Calculated properties

At the PBE0-D3(BJ)/SMD//B3LYP-D4 level, the aqueous cleavage of the Si-C bond of Si(OH)3-CH3 (a cluster model of a low-k organosilicate) by F⁻ (4 further explicit waters, etchant at 1 mol/L, associative path) (remark: this method missed its lab check; the change with temperature is unreliable) shows a common logarithm of the transition-state theory (TST) rate per bond per second in 1 molar etchant at 80 °C of -11.9.
According to ωB97X-D3(BJ), the ligand-exchange pathway from WOF4 + Al(CH3)2Cl to WOClF3 + Al(CH3)2F in the gas phase has a newly formed W–Cl bond distance in product 1 of 2.27 Å, a Mayer bond order of the first product's new tungsten–chlorine bond of 1.13, a q_Hirshfeld(W) in product 1 of 0.92 e, a r_Al–F (new bond in product 2) of 1.67 Å, a Mayer bond order of the second product's new aluminum–fluorine bond of 1.06 and a Hirshfeld charge at the Al center of the second product of 0.65 e.
According to r2SCAN+rVV10, the reaction AsH3(g) + Cl* → AsH2* + HCl(g) (exchange with a surface group; the molecule's H atom bonds to the surface group's Cl atom, and the rest of the molecule stays on the surface) at a surface Al atom on otherwise clean AlAs(110) (with H bound to one As next to the site, in a cell of 1.36 nm²) (remark: its k-points omit Γ, so the gap may be too wide) has an energy of the slab's highest occupied state with respect to vacuum prior to reaction of -5.97 eV, a lowest unoccupied orbital energy of the unreacted slab on the vacuum scale of -4.06 eV, a vacuum-referenced highest occupied level of the reacted slab once any volatile product has desorbed of -5.71 eV and a position of the reacted slab's lowest empty electronic state relative to E_vac after release of any product gas of -4.02 eV.
At the r2SCAN level, an O atom (bonded to 1 Ga and 2 Zn; 3.96 Å from the defect) at an O vacancy with one H 4.1 Å away (charge +1; as H on metal; the missing O was bonded to 2 Ga and 1 Zn; the metals nearest to the vacant site are Zn at 2.0 Å, Ga at 2.5 Å, Ga at 3.3 Å, In at 3.6 Å and In at 3.7 Å) in a-InGaZnO4 (low density, 4.75 g/cc) (remark: such values missed their lab check; a learned potential made the glass; includes a lasting rearrangement of the glass) shows a ¹⁷O quadrupole coupling constant (C_Q) of 4.92 MHz and an asymmetry parameter of the nuclear quadrupole interaction of 0.83.
According to r2SCAN+rVV10//rev-vdW-DF2, dissociation of adsorbed SiCl4 into SiCl3* and Cl* on Si-terminated NiSi2(111) bearing 1.7 PF3 per nm² (slab area 1.15 × 10⁻¹⁴ cm² per cell) (remark: the same calculation in rev-vdW-DF2 missed its lab check on clean surfaces' barriers; any barrier to entering the layer is left out; only an estimate, as no saddle converged) has a TS energy vs. gas-phase reactant of 0.17 eV.
According to r2SCAN+rVV10//rev-vdW-DF2, ZrI4 at Al-terminated ZrAl3(110) (D0₂₃ phase) (remark: the same calculation in rev-vdW-DF2 missed its lab check on binding energies) has a Gibbs adsorption energy within the harmonic approximation at 200 °C and 10 Pa of -1.46 eV, a Gibbs adsorption energy within the harmonic approximation at 300 °C and 10 Pa of -1.18 eV and a Gibbs adsorption energy within the harmonic approximation at 400 °C and 10 Pa of -0.90 eV.
At the r2SCAN on r2SCAN+rVV10 geometries level, intact adsorbed MeNH2 on TiSi2(001) (Strukturbericht C54, clean surface) (at a coverage of 0.64/nm²) (remark: the thin slab distorts; the surface is metastable, as it has a lower form) shows a work function Φ of the adsorbate/substrate system of 3.25 eV.
According to r2SCAN+rVV10, a shorted capacitor of polar (Pca21) ZrO2 (001) between N-ended HfN(111) electrodes (8 cation planes thick, rock-salt HfN strained to fit the film, abrupt single-domain model, polarization counted from cubic fluorite) (remark: the same calculation in HSE06 missed its lab check; an electrode reconstructed) has an electron SBH at the interface on the tail side of the polarization vector of 1.99 eV, an n-type SBH (polarization into the interface) of 2.05 eV, a Φp (P pointing away from the interface) of 2.42 eV and an EF − EV at the interface that the polarisation points towards of 2.36 eV.
According to r2SCAN+rVV10, the reaction AlMe2(OiPr) → AlMe(OiPr)* + Me* (dissociative adsorption) on bare monoclinic HfO2(-111) (1.31 nm² cell) has a TS bond length of the new Al-O bond of 1.77 Å, a TS bond length of the new C-Hf bond of 2.38 Å and a TS bond length of the scissile Al-C bond of 2.39 Å.
According to DD-RSH-CAM, Bi on the Se site (Bi_Se) in orthorhombic GeAsSe (Pnna) (remark: a charge may not be stable; a further charge may be stable; this method missed its lab check) has a highest stable charge state of 3 e.
At the r2SCAN+rVV10 level, a short-circuited TiN(111)/Al0.67Sc0.33N(0001)/TiN(111) capacitor with a wurtzite film and Ti-terminated electrodes (8 cation planes thick, ordered alloy with zigzag chains of the rarer cation, rock-salt TiN strained to fit the film, abrupt single-domain model, polarized from bottom to top, with one N vacancy in the layer of cation plane 3 from the bottom, one per 55 Å², neutral cell, planes counted from the interface that the polarization points away from) (remark: not checked against measurements; the electrode is strained by up to 5.6%) shows a cation–anion polar displacement along the film normal in cation plane 7 of 0.55 Å and a cation–anion polar displacement along the film normal in cation plane 8 of 0.59 Å.
According to r2SCAN, an In atom (bonded to 5 O; 3.75 Å from the defect) at an O vacancy (charge 0; the missing O was bonded to 1 In and 3 Zn; nearest metals In at 1.5 Å, Zn at 1.9 Å, Zn at 2.2 Å, Zn at 2.9 Å and Zn at 3.3 Å) in amorphous indium zinc oxide with an atomic In:Zn ratio of 1:1 (remark: not checked against measurements; a learned potential made the glass; with the core hole its sign may differ) has an In 1s XPS binding energy shift (initial-state approximation) referenced to the mean of all In sites in the defect-free film of 0.23 eV and an initial-state In 1s core-level shift (CLS) from the same atom's binding energy in the pristine structure of -0.15 eV.
According to PBEsol, S replacing Ru at the 1/3⟨11-20⟩(0001) edge dislocation in hexagonal ruthenium (P6_3/mmc) (dislocation with 1/3⟨11-20⟩ Burgers vector on the (0001) slip plane, line parallel to ⟨1-100⟩, supercell length 9.3 Å per defect along the line) (remark: the same calculation in r2SCAN missed its lab check in other metals) has a dislocation binding energy Eb (Eb > 0 means attraction) of 2.72 eV.
At the rev-vdW-DF2 level, interstitially dissolved H in the subsurface region of RuAl(110) terminated by Al and Ru (8 H adatoms per cell (10.5 nm⁻²), the most weakly bound one moved to its preferred subsurface site no deeper than 2.15 Å while the rest remain adsorbed) shows a H vibrational frequency (lowest of three modes, frozen lattice) of 888 cm⁻¹, an intermediate frequency among the three frozen-host vibrational modes of the hydrogen atom of 970 cm⁻¹ and a ν_max(H) (highest of 3 modes, fixed host) of 1766 cm⁻¹.
At the DD-r2SCAN level, an O interstitial (O_i) in monoclinic zirconia (P2_1/c) (spin state with total moment 1 μB for defect charge -1 and 0 μB for defect charge -2) (remark: one charge is never the lowest (negative U); such values missed their lab check) shows an E_rel (q = -1, from the q = -2 geometry) of 1.59 eV, a mean number of phonons emitted (Huang–Rhys factor) on relaxing in charge state -1 from the charge -2 geometry of 46, an effective mode energy in charge state -1, one-dimensional -1/-2 configuration coordinate of 31 meV, an E_rel (q = -2, from the q = -1 geometry) of 1.91 eV, a mean number of phonons emitted (Huang–Rhys factor) on relaxing in charge state -2 from the charge -1 geometry of 52 and an effective mode energy in charge state -2, one-dimensional -1/-2 configuration coordinate of 33 meV.
At the r2SCAN+rVV10 level, a bilayer of HfSSe (S-Hf-Se from the bottom) in AbC AcB stacking (anion positions in capital letters, lowest atomic plane first) (remark: not checked against measurements) shows an electrostatic potential difference (vacuum above minus vacuum below) of -52.7 mV and a transferred electron density Δn (bottom layer → top layer) of -1.01 ×10¹² cm⁻².
According to HSE06, substitutional In on an Hf site near the amorphous HfO2/amorphous In2O3 interface (at a depth of 0.4 Å in amorphous HfO2 from interface 1, 6-fold coordinated by O) (remark: one site in one model) has a total spin magnetic moment (q = +1) of 0.00 Bohr magnetons, a d_min of the In atom (bond to O, q = +1) of 2.067 Å and a q_IAO(In), charge state +1 of 1.25 e.
At the CCSD(T)//ωB97X-D3(BJ) level, the gas-phase dissociative ionization e⁻ + La(NH2)(NMe2)2 → La(NMe2)2 + NH2⁺ + 2 e⁻ (remark: not checked against measurements) shows a thermochemical reaction threshold ΔE(0 K) of 15.04 eV.
At the PBE0-D3(BJ) on r2SCAN+rVV10 geometries level, the reaction Al-O + NH3 → Al-NH2 + H-O of one molecule with one Al-O bond in LaAlO3 in non-crystalline form (for one 1.78 Å Al–O bond chosen for a low-energy transition state, attacked Al bonded to 4 O, leaving O bonded to 2 Al and 2 La at 99°, 109° and 136° to that bond) (remark: not checked against measurements; a learned potential made the glass; other bonds change too; the search is unsure in glasses with a metal; includes a lasting rearrangement of the glass) shows an insertion energy of the intact molecule from the gas phase to a site beside the bond in the empty glass of 0.04 eV.
At the r2SCAN + T-matrix and Boltzmann transport level, P on the Zn site (P_Zn) in zinc selenide (1E20 defects/cc, defect charge +1, free-carrier scattering off) (remark: this method missed its lab check on dopants that give free carriers; the defect's scattering is probably a little low) shows a lattice thermal conductivity at 300 K with defect scattering from force-constant changes only of 8.44 W/m·K.
At the DD-PBE0 on r2SCAN geometries level, an additional ruthenium atom in an amorphous SiBCN matrix containing 8% hydrogen (charge state -1, EF at midgap, averaged over the lowest-energy site of each cell) (remark: not checked against measurements; the glass is a bond-switching model; charge or spin leaves the guest in some cells; the guest binds to a flaw of the glass in some cells; the glass settled further in some cells) shows a dissolution energy with respect to a free Ru atom of -3.24 eV.
At the HSE06 ΔSCF on r2SCAN geometries level, an O atom (of a hydroxyl; neighbours Ga at 2.04 Å (which has 5 O), In at 2.19 Å (6 O), In at 2.27 Å (4 O); H at 0.983 Å; 0.98 Å from the defect) at interstitial H (charge -1; as a hydroxyl; nearest metals Ga at 2.5 Å, Ga at 2.6 Å, Ga at 2.6 Å, In at 2.8 Å and In at 2.8 Å) in amorphous In-Ga-Zn oxide (In:Ga:Zn = 3:2:1) (remark: a learned potential made the glass; it may ionize in a larger cell; metals trap two of the electrons, and in HSE06 such forms are almost never as stable as charge +1; includes a lasting rearrangement of the glass; without the cell's charged background, about 0.2 eV higher per unit of positive charge) shows an EB(O 1s) − ⟨EB(O 1s, defect-free film)⟩ of 1.73 eV.
At the r2SCAN level, an O atom (bonded to 2 In and 1 Zn; to 3 In and 1 Zn without the defect; 1.45 Å from the defect) at interstitial H (charge +1; as a hydroxyl; nearest metals In at 2.5 Å, Ga at 2.6 Å, Zn at 2.6 Å, In at 2.6 Å and In at 2.7 Å) in amorphous In-Ga-Zn oxide (In:Ga:Zn = 3:1:1) (remark: not checked against measurements; a learned potential made the glass; without the cell's charged background, about 0.2 eV higher per unit of positive charge; with the core hole its sign may differ) shows an O 1s XPS binding energy shift (initial-state approximation) referenced to the mean of all O sites in the defect-free film of 0.24 eV and an initial-state O 1s core-level shift (CLS) from the same atom's binding energy in the pristine structure of 0.35 eV.
At the r2SCAN level, B-substituted 3C-SiC (F-43m, 1.56% of the Si sublattice, dopant concentration 7.6×10²⁰ cm⁻³) (without spin-orbit coupling, periodic arrangement of neutral dopant atoms, undoped bulk r2SCAN cell dimensions) (remark: the same calculation in HSE06 missed its lab check) shows a hole conductivity effective mass of 0.713 m0 and a bare plasma frequency ωp of 1.21 eV.